{"formula": "orthorhombic lithium nickel manganese oxide LiNiMnO4", "sg": "Imma", "xc": "HSE06 hybrid DFT", "site magnetic moment (max.) [Bohr magnetons]": 2.62, "μ0M [T]": 0.71}
{"formula": "tetragonal cesium potassium chromium oxide CsK2CrO4", "sg": "I-42m", "xc": "r2SCAN+U", "remark": "the magnetic order is undecided", "site magnetic moment (max.) [Bohr magnetons]": 0.78, "μ0M [T]": 0.07, "energy advantage of parallel spin alignment over the best alternative arrangement [meV per magnetic atom]": 0.0}